Simulation summary

LaTiTeO6 (space group P312)
functional: r²SCAN
mean atoms-in-molecules (AIM) charge on La: 2.30 e
mean atoms-in-molecules (AIM) charge on Ti: 2.27 e
mean atoms-in-molecules (AIM) charge on Te: 2.98 e
mean atoms-in-molecules (AIM) charge on O: -1.26 e

Mg2Pd5P (space group Pbam)
functional: r²SCAN
mean atoms-in-molecules (AIM) charge on Mg: 1.61 e
mean atoms-in-molecules (AIM) charge on Pd: -0.61 e
mean atoms-in-molecules (AIM) charge on P: -0.17 e

RuCuAl (space group Cmmm)
functional: r²SCAN
mean atoms-in-molecules (AIM) charge on Ru: -1.82 e
mean atoms-in-molecules (AIM) charge on Cu: -0.17 e
mean atoms-in-molecules (AIM) charge on Al: 1.99 e

C24H26N4Ni2O16 (space group P-1)
functional: r2SCAN+rVV10
mean atoms-in-molecules (AIM) charge on N: -1.02 e
mean atoms-in-molecules (AIM) charge on H: 0.36 e
mean atoms-in-molecules (AIM) charge on Ni: 1.33 e
mean atoms-in-molecules (AIM) charge on C: 0.46 e
mean atoms-in-molecules (AIM) charge on O: -1.17 e

Ca2SiB2O7 (space group P-421m)
functional: r²SCAN
mean atoms-in-molecules (AIM) charge on Ca: 1.62 e
mean atoms-in-molecules (AIM) charge on Si: 3.32 e
mean atoms-in-molecules (AIM) charge on B: 2.43 e
mean atoms-in-molecules (AIM) charge on O: -1.63 e

Cs3TaSe4 (space group Pnma)
functional: r2SCAN+rVV10
mean atoms-in-molecules (AIM) charge on Cs: 0.80 e
mean atoms-in-molecules (AIM) charge on Ta: 1.82 e
mean atoms-in-molecules (AIM) charge on Se: -1.06 e

UCrB4 (space group Pbam)
functional: r²SCAN
mean atoms-in-molecules (AIM) charge on U: 1.66 e
mean atoms-in-molecules (AIM) charge on Cr: 0.87 e
mean atoms-in-molecules (AIM) charge on B: -0.63 e

Zr6CO2N3 (space group C2/m)
functional: r²SCAN
mean atoms-in-molecules (AIM) charge on Zr: 1.89 e
mean atoms-in-molecules (AIM) charge on C: -2.28 e
mean atoms-in-molecules (AIM) charge on O: -1.53 e
mean atoms-in-molecules (AIM) charge on N: -1.99 e

RbCd2F5 (space group Immm)
functional: r²SCAN
mean atoms-in-molecules (AIM) charge on Rb: 0.91 e
mean atoms-in-molecules (AIM) charge on Cd: 1.50 e
mean atoms-in-molecules (AIM) charge on F: -0.78 e

CuPtO2 (space group Pmna)
functional: r2SCAN+U
mean atoms-in-molecules (AIM) charge on Cu: 1.14 e
mean atoms-in-molecules (AIM) charge on Pt: 0.86 e
mean atoms-in-molecules (AIM) charge on O: -1.00 e

Sc2RhGa (space group P4/mmm)
functional: r²SCAN
mean atoms-in-molecules (AIM) charge on Sc: 1.52 e
mean atoms-in-molecules (AIM) charge on Rh: -1.80 e
mean atoms-in-molecules (AIM) charge on Ga: -1.23 e

ordered Ba0.5Ca0.5Au2 (space group P6/mmm)
functional: r²SCAN
mean atoms-in-molecules (AIM) charge on Ba: 1.39 e
mean atoms-in-molecules (AIM) charge on Ca: 1.46 e
mean atoms-in-molecules (AIM) charge on Au: -0.71 e